Computed values

MgCdZnSe3 (P6_3mc, hexagonal), at 6 GPa
functional: DFT-PBEsol
hole mass (harmonic mean over directions): 0.348 m_e
shear modulus (Hill average): 12.12 GPa
Young's modulus (Hill average): 34.59 GPa
elastic constant C11: 94.84 GPa
elastic constant C12: 72.91 GPa

Ta2SnO6 (C2/m, monoclinic), -2.4% biaxial strain in the (001) plane, other dimensions held
functional: DFT (r2SCAN)
hole mass (harmonic mean over directions): 1.539 m_e
energy relative to the unstrained cell: 16.93 meV/atom
mean in-plane stress, positive in tension: -7.657 GPa

HgZn3SSe3 (Cm, monoclinic), +1.2% biaxial strain in the (001) plane
functional: DFT-PBEsol
hole mass (harmonic mean over directions): 0.164 m_e
energy relative to the unstrained cell: 1.660 meV/atom
mean in-plane stress, positive in tension: 1.010 GPa

C6H6AlIO2 (P-1, triclinic)
functional: DFT (LDA)
remark: doubtful
hole mass (harmonic mean over directions): 2.746 m_e

Ge2SeTe (Cm)
functional: EV93
remark: doubtful
hole mass (harmonic mean over directions): 0.212 m_e

ZnSiO3 (R32), -1.5% biaxial strain in the (0001) plane
functional: DFT (r2SCAN)
remark: doubtful
hole mass (harmonic mean over directions): 1.283 m_e

BaSrSc4O8 (P1, triclinic)
functional: DFT (r2SCAN)
remark: doubtful
hole mass (harmonic mean over directions): 3.681 m_e

Ba2UPbO6 (Fm-3m, cubic)
functional: PBEsol+U
hole mass (harmonic mean over directions): 2.089 m_e